DFT results

NbNiSi (F-43m) was studied in PET-OMat-S (machine-learned potential), where its heat of formation equals -0.38 eV atom⁻¹.
Within r2SCAN, Sc5FeN6 (P-3m1) (remark: doubtful: it includes the strain energy of another functional's geometry) is found to have a heat of formation of -1.80 eV atom⁻¹.
Hf2GeSn (P3m1) was studied in PBE, where its heat of formation equals 0.41 eV atom⁻¹.
MgSiO3 (C2/m) was studied in PBEsol, where its heat of formation equals -2.71 eV atom⁻¹. In the lab, MgSiO3 (enstatite, Pbca) shows a formation enthalpy of -1547.8 kJ/mol (298 K).
Within MS2, Ba2ZrTiO6 (Amm2) (remark: doubtful: it includes the strain energy of another functional's geometry) is found to have a heat of formation of -3.38 eV atom⁻¹.
Li4Fe3CoS8 (R-3m) was studied in LDA (remark: doubtful: it includes the strain energy of another functional's geometry), where its heat of formation equals -0.88 eV atom⁻¹.
CaPbTi2O6 (Pmm2) was studied in LDA (remark: doubtful: it includes the strain energy of another functional's geometry), where its heat of formation equals -3.01 eV atom⁻¹.
HfGeSiTe6 (P2) was studied in WC (remark: doubtful: it includes the strain energy of another functional's geometry), where its heat of formation equals 0.14 eV atom⁻¹.
Within MS2, Mn2Al2PbSn (P4mm) (remark: doubtful: it includes the strain energy of another functional's geometry) is found to have a heat of formation of 0.00 eV atom⁻¹.
ZrMo3Fe3Sn6 (Cmm2) was studied in AM05 (remark: doubtful: it includes the strain energy of another functional's geometry), where its heat of formation equals -0.07 eV atom⁻¹.
YSc4InN6 (Cm) was studied in LAK (remark: doubtful: it includes the strain energy of another functional's geometry), where its heat of formation equals -1.67 eV atom⁻¹.
Y2InN3 (C2/c) was studied in LDA (remark: doubtful: it includes the strain energy of another functional's geometry), where its heat of formation equals -1.63 eV atom⁻¹.